Ti13Rh8Al9 (No. 160) by r2SCAN meta-GGA -> states at the Fermi level per eV per atom of its element (Ti 3d) 0.32, states at the Fermi level per eV per atom of its element (Rh 4d) 0.11, states at the Fermi level per eV per atom of its element (Al 3p) 0.085
Mg4Zr3 (No. 139) by r2SCAN meta-GGA -> states at the Fermi level per eV per atom of its element (Zr 4d) 1.05
La3TiIn12 (No. 123) by r2SCAN meta-GGA -> states at the Fermi level per eV per atom of its element (La 5d) 0.53, states at the Fermi level per eV per atom of its element (La 4f) 0.13, states at the Fermi level per eV per atom of its element (Ti 3d) 1.61, states at the Fermi level per eV per atom of its element (In 5s) 0.090, states at the Fermi level per eV per atom of its element (In 5p) 0.26
La4IrSn3 (No. 25) by r2SCAN meta-GGA -> states at the Fermi level per eV per atom of its element (La 5d) 0.94, states at the Fermi level per eV per atom of its element (La 4f) 0.084, states at the Fermi level per eV per atom of its element (Ir 5d) 0.35, states at the Fermi level per eV per atom of its element (Sn 5s) 0.018, states at the Fermi level per eV per atom of its element (Sn 5p) 0.44
Ce2YbPdPt2Sn3 (Amm2) by r2SCAN meta-GGA -> states at the Fermi level per eV per atom of its element (Sn 5s) 0.025, states at the Fermi level per eV per atom of its element (Sn 5p) 0.20
Sr3Ag2Au4 (No. 12) by r2SCAN meta-GGA -> states at the Fermi level per eV per atom of its element (Sr 4d) 0.34, states at the Fermi level per eV per atom of its element (Ag 4d) 0.026, states at the Fermi level per eV per atom of its element (Au 5d) 0.040
Au3Sn2Sb2 (No. 12) by r²SCAN+rVV10 -> states at the Fermi level per eV per atom of its element (Au 5d) 0.097, states at the Fermi level per eV per atom of its element (Sn 5s) 0.082, states at the Fermi level per eV per atom of its element (Sn 5p) 0.44, states at the Fermi level per eV per atom of its element (Sb 5s) 0.070, states at the Fermi level per eV per atom of its element (Sb 5p) 0.46
NiTi3S6 (P-31c) by r2SCAN meta-GGA -> states at the Fermi level per eV per atom of its element (Ni 3d) 0.77, states at the Fermi level per eV per atom of its element (Ti 3d) 0.86, states at the Fermi level per eV per atom of its element (S 3p) 0.10
YCo2GeN (No. 63) by r2SCAN meta-GGA -> states at the Fermi level per eV per atom of its element (Y 4d) 0.22, states at the Fermi level per eV per atom of its element (Co 3d) 0.81, states at the Fermi level per eV per atom of its element (Ge 4s) 0.026, states at the Fermi level per eV per atom of its element (Ge 4p) 0.17, states at the Fermi level per eV per atom of its element (N 2p) 0.20
Na4Mn3PaSe8 (No. 166) by r2SCAN meta-GGA -> states at the Fermi level per eV per atom of its element (Mn 3d) 0.24, states at the Fermi level per eV per atom of its element (Pa 6d) 0.083, states at the Fermi level per eV per atom of its element (Pa 5f) 0.14, states at the Fermi level per eV per atom of its element (Se 4p) 0.27
ScMg2In (No. 38) by r2SCAN meta-GGA -> states at the Fermi level per eV per atom of its element (Sc 3d) 0.92, states at the Fermi level per eV per atom of its element (In 5s) 0.018, states at the Fermi level per eV per atom of its element (In 5p) 0.26
Ag2Ga3 (No. 43) by r2SCAN meta-GGA -> states at the Fermi level per eV per atom of its element (Ag 4d) 0.062, states at the Fermi level per eV per atom of its element (Ga 4s) 0.096, states at the Fermi level per eV per atom of its element (Ga 4p) 0.31
V2NiRh (P4/mmm) by r2SCAN meta-GGA -> states at the Fermi level per eV per atom of its element (V 3d) 1.22, states at the Fermi level per eV per atom of its element (Ni 3d) 0.48, states at the Fermi level per eV per atom of its element (Rh 4d) 0.34
Ag4Ru6O19 (I23) by r2SCAN meta-GGA -> states at the Fermi level per eV per atom of its element (Ag 4d) 0.70, states at the Fermi level per eV per atom of its element (Ru 4d) 0.53, states at the Fermi level per eV per atom of its element (O 2p) 0.33
MnPd3Pt3 (No. 148) by r2SCAN meta-GGA -> states at the Fermi level per eV per atom of its element (Mn 3d) 0.26, states at the Fermi level per eV per atom of its element (Pd 4d) 1.19, states at the Fermi level per eV per atom of its element (Pt 5d) 1.27
HoAs (No. 225) by r2SCAN meta-GGA -> states at the Fermi level per eV per atom of its element (Ho 5d) 0.085, states at the Fermi level per eV per atom of its element (As 4s) 0.00, states at the Fermi level per eV per atom of its element (As 4p) 0.075
ScMn6GaSn5 (No. 187) by r2SCAN meta-GGA -> states at the Fermi level per eV per atom of its element (Sc 3d) 1.12, states at the Fermi level per eV per atom of its element (Mn 3d) 0.77, states at the Fermi level per eV per atom of its element (Ga 4s) 0.038, states at the Fermi level per eV per atom of its element (Ga 4p) 0.17, states at the Fermi level per eV per atom of its element (Sn 5s) 0.031, states at the Fermi level per eV per atom of its element (Sn 5p) 0.26
Ca3AuGa2 (No. 65) by r2SCAN meta-GGA -> states at the Fermi level per eV per atom of its element (Ca 3d) 0.38, states at the Fermi level per eV per atom of its element (Au 5d) 0.041, states at the Fermi level per eV per atom of its element (Ga 4s) 0.049, states at the Fermi level per eV per atom of its element (Ga 4p) 0.55
Pd5CuAg4 (No. 123) by r2SCAN meta-GGA -> states at the Fermi level per eV per atom of its element (Pd 4d) 0.46, states at the Fermi level per eV per atom of its element (Cu 3d) 0.26, states at the Fermi level per eV per atom of its element (Ag 4d) 0.059
ZrAl3-type Pd3Tl (I4/mmm) by r2SCAN meta-GGA -> states at the Fermi level per eV per atom of its element (Pd 4d) 0.18, states at the Fermi level per eV per atom of its element (Tl 6s) 0.063, states at the Fermi level per eV per atom of its element (Tl 6p) 0.10
Sr2Ni5Ge4 (No. 69) by r2SCAN meta-GGA -> states at the Fermi level per eV per atom of its element (Sr 4d) 0.51, states at the Fermi level per eV per atom of its element (Ni 3d) 0.72, states at the Fermi level per eV per atom of its element (Ge 4s) 0.046, states at the Fermi level per eV per atom of its element (Ge 4p) 0.50
Ba5Au4 (No. 14) by r2SCAN meta-GGA -> states at the Fermi level per eV per atom of its element (Ba 5d) 0.84, states at the Fermi level per eV per atom of its element (Au 5d) 0.037
Sr2RhAu (Amm2) by r2SCAN meta-GGA -> states at the Fermi level per eV per atom of its element (Sr 4d) 0.17, states at the Fermi level per eV per atom of its element (Rh 4d) 0.36, states at the Fermi level per eV per atom of its element (Au 5d) 0.043
RuIn4 (No. 229) by r2SCAN meta-GGA -> states at the Fermi level per eV per atom of its element (Ru 4d) 0.99, states at the Fermi level per eV per atom of its element (In 5s) 0.042, states at the Fermi level per eV per atom of its element (In 5p) 0.42